Simulation summary

ferroelectric LiNbO3 (R3c), B on O's site by HSE06 => distance from the B atom to its nearest neighbour, O (charge -1) 1.41 Å, displacement of the B atom from the lattice site (charge -1) 1.58 Å, distance from the B atom to its nearest neighbour, Nb (charge -3) 2.06 Å, displacement of the B atom from the lattice site (charge -3) 0.78 Å